Simulation summary

r2SCAN+rVV10 gives the band of the Si-H stretch of SiH bonded to three Si (2 modes per cell) at the reacting site after the step SiH3Cl(g) → SiH3* + Cl* (at two bonded surface atoms (bare Si and bare Si)) on otherwise H-covered Si(110) (1.3 nm² cell) (remark: the product may have lower forms) a harmonic wavenumber (intensity-weighted mean) of 2169 cm-1, an anharmonic wavenumber (Morse estimate) of 2090 cm-1 and a harmonic wavenumber with D in place of H of 1559 cm-1.
rev-vdW-DF2 predicts that the band of the antisymmetric Mo-Cl stretch of Cl bonded to Mo (the higher in wavenumber of 2 such; one mode per cell) at the reacting site before the step O-MoCl4* + H2O + H2O → O-MoCl3(OH)* + HCl + H2O (earlier: MoCl5 binds at O-H and loses Cl as HCl) on α-cristobalite SiO2(101) with 4.9 single silanols per nm² (1.6 nm² cell) (remark: such values missed their lab check in r2SCAN+rVV10) has a harmonic wavenumber of 423 cm-1.